Computed values

Compound & Symmetry & expt. & Functional & Result \\
\hline
Rh2CuBe3 & P-3m1 & - & DFT-r2SCAN & density 8.07 g/cm3; E$_{coh}$ 4.93 eV atom⁻¹; density of states at the Fermi energy 0.13 per eV per atom \\
AuBrF & C2/m, No. 12 & - & rev-vdW-DF2 & density 7.33 g/cm3 \\
Lu$_{6}$Ni$_{2}$Sn & Immm, No. 71 & - & DFT-r2SCAN & density 10.17 g/cm3; E$_{coh}$ 4.71 eV atom⁻¹; density of states at the Fermi energy 0.64 per eV per atom \\
Gd$_{2}$Pt$_{11}$ & P6/mmm, No. 191 & - & DFT-PBE & density 17.67 g/cm3; E$_{compound}$ − E$_{competing}$ phases 17 meV atom⁻¹; E$_{coh}$ 5.87 eV atom⁻¹; density of states at the Fermi energy 0.73 per eV per atom \\
CaZnMn$_{2}$O$_{4}$ & Cmmm, No. 65 & - & PBE+U & density 4.96 g/cm3 \\
ThTiSiO$_{6}$ & Cm, No. 8 & - & DFT-r2SCAN & density 6.20 g/cm3; E$_{compound}$ − E$_{competing}$ phases 126 meV atom⁻¹; E$_{coh}$ 6.97 eV atom⁻¹ \\
Cs$_{3}$Fe$_{2}$O$_{5}$ & C2, No. 5 & - & r²SCAN+U & density 4.80 g/cm3; E$_{compound}$ − E$_{competing}$ phases 73 meV atom⁻¹ \\
ordered W$_{0.5}$Mo$_{0.5}$Te$_{2}$ & P$\bar{6}$m2, No. 187 & - & r²SCAN+rVV10 & density 8.52 g/cm3; E$_{coh}$ 4.26 eV atom⁻¹ \\
CsBH4 & F-43m & CsBH4 (fcc, Fm-3m): density 2.404 g/cm³ (298 K) & DFT-r2SCAN & density 2.49 g/cm3; E$_{compound}$ − E$_{competing}$ phases -121 meV atom⁻¹; E$_{coh}$ 3.16 eV atom⁻¹ \\
Mg$_{2}$Ti$_{2}$NbN$_{5}$ & I4$_{1}$/a, No. 88 & - & DFT-r2SCAN & density 5.18 g/cm3; E$_{compound}$ − E$_{competing}$ phases 55 meV atom⁻¹; E$_{coh}$ 5.82 eV atom⁻¹; density of states at the Fermi energy 0.30 per eV per atom \\
Sr4Ni3O9 & Imm2 & - & r²SCAN+U & density 5.52 g/cm3 \\
MnSn$_{2}$O$_{6}$ & P4$_{2}$/mnm, No. 136 & - & r²SCAN+U & density 6.43 g/cm3 \\
Fe$_{2}$(NH$_{3}$)$_{2}$S$_{3}$ & C2, No. 5 & - & DFT-r2SCAN & density 2.07 g/cm3; E$_{compound}$ − E$_{competing}$ phases 9 meV atom⁻¹; E$_{coh}$ 3.64 eV atom⁻¹ \\
Rb$_{2}$U$_{2}$O$_{7}$ & P2$_{1}$/m, No. 11 & - & r²SCAN+rVV10 & density 6.61 g/cm3; E$_{coh}$ 6.13 eV atom⁻¹ \\
Cs2PtAs2 & P21/c & - & DFT-r2SCAN & density 6.15 g/cm3; E$_{compound}$ − E$_{competing}$ phases 141 meV atom⁻¹; E$_{coh}$ 3.07 eV atom⁻¹ \\
Ca$_{2}$CuO$_{3}$ & Immm, No. 71 & density 4.28 g/cm³ (single crystal, directly measured density) & DFT-PBE & density 4.15 g/cm3; E$_{compound}$ − E$_{competing}$ phases 2 meV atom⁻¹; E$_{coh}$ 4.95 eV atom⁻¹ \\
HfIr$_{2}$Sn$_{2}$Sb & P3m1, No. 156 & - & DFT-r2SCAN & density 12.04 g/cm3; E$_{compound}$ − E$_{competing}$ phases 24 meV atom⁻¹; E$_{coh}$ 5.59 eV atom⁻¹; density of states at the Fermi energy 0.22 per eV per atom \\
OsReO4 & P21212 & - & DFT-r2SCAN & density 11.79 g/cm3; E$_{compound}$ − E$_{competing}$ phases 90 meV atom⁻¹; E$_{coh}$ 5.85 eV atom⁻¹; density of states at the Fermi energy 0.08 per eV per atom \\
Cu$_{3}$GaTiSe$_{4}$ & P$\bar{4}$3m, No. 215 & - & DFT-r2SCAN & density 5.06 g/cm3; E$_{compound}$ − E$_{competing}$ phases 172 meV atom⁻¹; E$_{coh}$ 3.77 eV atom⁻¹ \\
CrSbO3 & R3m & - & r²SCAN+U & density 5.88 g/cm3; E$_{compound}$ − E$_{competing}$ phases 131 meV atom⁻¹ \\
AgMoF8 & P4/n & - & r²SCAN+U & density 2.72 g/cm3 \\
BaAg2TiSe4 & Ama2 & - & DFT-r2SCAN & density 5.27 g/cm3; E$_{compound}$ − E$_{competing}$ phases 46 meV atom⁻¹; E$_{coh}$ 3.93 eV atom⁻¹ \\
Ba$_{2}$BiNiO$_{6}$ & R$\bar{3}$m, No. 166 & - & r²SCAN+U & density 7.14 g/cm3; E$_{compound}$ − E$_{competing}$ phases 42 meV atom⁻¹ \\
CsCdAs & Cmcm & - & r²SCAN+rVV10 & density 5.40 g/cm3; E$_{compound}$ − E$_{competing}$ phases 35 meV atom⁻¹; E$_{coh}$ 2.26 eV atom⁻¹ \\
MgCr3S4 & C2/c & - & DFT-r2SCAN & density 3.78 g/cm3; E$_{coh}$ 4.03 eV atom⁻¹ \\
La$_{2}$AsTe & I4$_{1}$/amd, No. 141 & - & DFT-r2SCAN & density 6.23 g/cm3; E$_{compound}$ − E$_{competing}$ phases -25 meV atom⁻¹; E$_{coh}$ 5.11 eV atom⁻¹; density of states at the Fermi energy 0.43 per eV per atom \\
CsBe$_{4}$SbAs$_{2}$ & P4/mmm, No. 123 & - & r²SCAN+rVV10 & density 4.58 g/cm3; E$_{compound}$ − E$_{competing}$ phases 73 meV atom⁻¹; E$_{coh}$ 3.38 eV atom⁻¹ \\
LiC$_{3}$I & P$\bar{1}$, No. 2 & - & r²SCAN+rVV10 & density 3.30 g/cm3; E$_{compound}$ − E$_{competing}$ phases 33 meV atom⁻¹; E$_{coh}$ 5.75 eV atom⁻¹; density of states at the Fermi energy 0.00 per eV per atom \\
Na$_{2}$BaSnTe$_{4}$ & I$\bar{4}$2m, No. 121 & - & DFT-r2SCAN & density 4.92 g/cm3; E$_{coh}$ 3.13 eV atom⁻¹ \\
Ti$_{3}$V$_{2}$B$_{4}$C$_{3}$ & P$\bar{3}$m1, No. 164 & - & DFT-PBE & density 5.02 g/cm3; E$_{compound}$ − E$_{competing}$ phases 41 meV atom⁻¹; E$_{coh}$ 7.07 eV atom⁻¹; density of states at the Fermi energy 0.24 per eV per atom \\
Ba$_{2}$BiO$_{4}$ & Cmce, No. 64 & - & DFT-r2SCAN & density 7.06 g/cm3; E$_{compound}$ − E$_{competing}$ phases 2 meV atom⁻¹; E$_{coh}$ 4.76 eV atom⁻¹; density of states at the Fermi energy 0.12 per eV per atom \\
K$_{2}$Pd$_{2}$Sn & P$\bar{3}$m1, No. 164 & - & DFT-r2SCAN & density 3.66 g/cm3; E$_{compound}$ − E$_{competing}$ phases -10 meV atom⁻¹; E$_{coh}$ 2.97 eV atom⁻¹; density of states at the Fermi energy 0.59 per eV per atom \\